| Crystal | Space group | System | Theory | Vacuum work function [eV] |
|---|---|---|---|---|
| HoPt4B | P6/mmm | (10-11) surface | DFT-r2SCAN | 4.54 |
| CuScAs2O7 (001) surface | C2, No. 5 | - | DFT-r2SCAN | 6.95 |
| MgCrFe2B4 (001) surface | Pmmm, No. 47 | - | DFT-PBEsol | 3.47 |
| Ti6ON (11-22) surface | P-31c, No. 163 | - | DFT-r2SCAN | 3.94 |
| Ti4CN (110) surface | Imma, No. 74 | - | DFT-r2SCAN | 3.74 |
| V5Ru2Os (114) surface | I4/mmm, No. 139 | - | r2SCAN+rVV10 | 4.87 |
| Na2Pt3Al9 (310) surface | Cmcm, No. 63 | - | DFT-r2SCAN | 3.60 |
| ScHf2Sn (041) surface | Cmcm, No. 63 | - | DFT-r2SCAN | 3.95 |